Simulation summary

When NaHg2IO6 (space group R-3) is calculated with r2SCAN meta-GGA, the Bader partial charge averaged over Na sites is 0.89 e, the Bader partial charge averaged over Hg sites is 1.13 e, the Bader partial charge averaged over I sites is 3.60 e and the Bader partial charge averaged over O sites is -1.12 e.
We ran r2SCAN meta-GGA on K2UZrS4 (space group P2/m) and found that its Bader partial charge averaged over K sites is 0.79 e, its Bader partial charge averaged over U sites is 1.90 e, its Bader partial charge averaged over Zr sites is 1.97 e and its Bader partial charge averaged over S sites is -1.36 e.
When Cs2TiSnO4 (space group Pmmn) is calculated with r2SCAN meta-GGA, the Bader partial charge averaged over Cs sites is 0.82 e, the Bader partial charge averaged over Ti sites is 2.18 e, the Bader partial charge averaged over Sn sites is 1.36 e and the Bader partial charge averaged over O sites is -1.30 e.
We ran r²SCAN+U on Mg3MnO4 (space group Cmmm) and found that its Bader partial charge averaged over Mg sites is 1.75 e, its Bader partial charge averaged over Mn sites is 1.46 e and its Bader partial charge averaged over O sites is -1.68 e.
We ran r2SCAN meta-GGA on Pd6PtIn2 (space group Fmmm) and found that its Bader partial charge averaged over Pd sites is -0.20 e, its Bader partial charge averaged over Pt sites is -0.54 e and its Bader partial charge averaged over In sites is 0.86 e.
When RbZnSnCl5 (space group C2/c) is calculated with r²SCAN+rVV10, the Bader partial charge averaged over Rb sites is 0.88 e, the Bader partial charge averaged over Zn sites is 1.18 e, the Bader partial charge averaged over Sn sites is 1.36 e and the Bader partial charge averaged over Cl sites is -0.69 e.
When SrCuSn4 (space group P2_1/m) is calculated with r2SCAN meta-GGA, the Bader partial charge averaged over Sr sites is 1.36 e, the Bader partial charge averaged over Cu sites is -0.32 e and the Bader partial charge averaged over Sn sites is -0.26 e.
When Ag2CrTe4 (space group Imma) is calculated with r²SCAN+rVV10, the Bader partial charge averaged over Ag sites is 0.13 e, the Bader partial charge averaged over Cr sites is 1.00 e and the Bader partial charge averaged over Te sites is -0.32 e.
We ran r2SCAN meta-GGA on SrRuIn4 (space group Pmma) and found that its Bader partial charge averaged over Sr sites is 1.34 e, its Bader partial charge averaged over Ru sites is -0.97 e and its Bader partial charge averaged over In sites is -0.09 e.
When MgZr6O12 (space group R-3) is calculated with r2SCAN meta-GGA, the Bader partial charge averaged over Mg sites is 1.76 e, the Bader partial charge averaged over Zr sites is 2.52 e and the Bader partial charge averaged over O sites is -1.41 e.
When B19 TiPt is calculated with r2SCAN meta-GGA, the Bader partial charge averaged over Ti sites is 1.48 e and the Bader partial charge averaged over Pt sites is -1.48 e.
When Na3PaZr2Se6 (space group P-1) is calculated with r2SCAN meta-GGA, the Bader partial charge averaged over Na sites is 0.86 e, the Bader partial charge averaged over Pa sites is 1.96 e, the Bader partial charge averaged over Zr sites is 1.74 e and the Bader partial charge averaged over Se sites is -1.34 e.
We ran r²SCAN+rVV10 on Ba2MnZrSe5 (space group Cmc2_1) and found that its Bader partial charge averaged over Ba sites is 1.45 e, its Bader partial charge averaged over Mn sites is 1.07 e, its Bader partial charge averaged over Zr sites is 2.06 e and its Bader partial charge averaged over Se sites is -1.20 e.
We ran r2SCAN meta-GGA on Y4Rh9Ge5 (space group R-3m) and found that its Bader partial charge averaged over Y sites is 1.74 e, its Bader partial charge averaged over Rh sites is -0.83 e and its Bader partial charge averaged over Ge sites is 0.10 e.
We ran r2SCAN meta-GGA on ZrCu2Al5 (space group I4/mmm) and found that its Bader partial charge averaged over Zr sites is 0.80 e, its Bader partial charge averaged over Cu sites is -1.72 e and its Bader partial charge averaged over Al sites is 0.53 e.
We ran r2SCAN meta-GGA on KTlIrF6 (space group P-31c) and found that its Bader partial charge averaged over K sites is 0.92 e, its Bader partial charge averaged over Tl sites is 0.92 e, its Bader partial charge averaged over Ir sites is 2.15 e and its Bader partial charge averaged over F sites is -0.67 e.